First-principles data

We ran DFT (r2SCAN) on LaNi2GaSn in P4/nmm, No. 129 and found that its EFG tensor eigenvalue V_zz for La is 1.67 ×10²¹ V/m², its EFG asymmetry parameter η at the La site is 0.00, its La quadrupolar coupling constant C_Q (absolute value) is 8.30 MHz, its maximum lanthanum nuclear quadrupole resonance (NQR) frequency is 1.78 MHz, its EFG tensor eigenvalue V_zz for Ga is -0.44 ×10²¹ V/m² and its EFG asymmetry parameter η at the Ga site is 0.00.
When La15FeGe9 in P6_3mc, No. 186 is calculated with DFT (r2SCAN), the number of electrons outside the atoms per formula unit is 0.10.
We ran DFT (r2SCAN) on Ho3CrB7 in Cmcm, No. 63 and found that its real part of the dielectric constant at a wavelength of 633 nm is 7.7 and its imaginary part of the dielectric function at 633 nm is 14.
When LaYFe2Si4 in Pm, No. 6 is calculated with DFT (r2SCAN), the occupation n_5d per La atom is 2.5, the occupied La 5d band center relative to the Fermi level is -2.76 eV, the occupation n_4f per La atom is 0.2, the occupied La 4f band center relative to the Fermi level is -1.87 eV, the occupation n_4d per Y atom is 2.2 and the occupied Y 4d band center relative to the Fermi level is -2.69 eV.
When CoPt9Cu2 in P4/mmm is calculated with DFT (r2SCAN), the Co 3d PDOS at E_F (states/eV/Co atom) is 0.52, the Pt 5d PDOS at E_F (states/eV/Pt atom) is 0.79 and the Cu 3d PDOS at E_F (states/eV/Cu atom) is 0.25.
When BaCmSi4N7 in P63mc is calculated with DFT (r2SCAN), the E_f is -1.38 eV atom⁻¹.
When La2Au4ZnGe3 in P-4m2, No. 115 is calculated with DFT (r2SCAN), the E_f is -0.67 eV atom⁻¹.
We ran r²SCAN+rVV10 on CsYbCl3 in Pm-3m, No. 221 and found that its B/G is 1.72, its speed of sound (longitudinal) is 3.51 km/s, its transverse sound velocity is 2.01 km/s, its mean sound speed is 2.23 km/s, its Debye temperature is 212 K and its κ_min is 0.43 W/m-K.
When Ca2NpVO6 in P21/c is calculated with hybrid DFT (HSE06), the calculated E_g is 1.93 eV.
We ran DFT (r2SCAN) on Ca3Pd2Sb2 in Pbcm, No. 57 and found that its calculated E_g is 0.00 eV.
We ran DFT (r2SCAN) on ZnGe12Si16P3 in P1, No. 1 and found that its EFG tensor eigenvalue V_zz for Zn is -4.11 ×10²¹ V/m², its EFG asymmetry parameter η at the Zn site is 0.73, its Zn quadrupolar coupling constant C_Q (absolute value) is 12.1 MHz and its maximum zinc nuclear quadrupole resonance (NQR) frequency is 3.36 MHz.
When KAgPo in P4/nmm, No. 129 is calculated with hybrid DFT (HSE06), the calculated minimum direct band gap is 0.79 eV, the calculated band gap with SOC is 0.05 eV and the calculated lowest direct bandgap including spin-orbit interaction is 0.05 eV.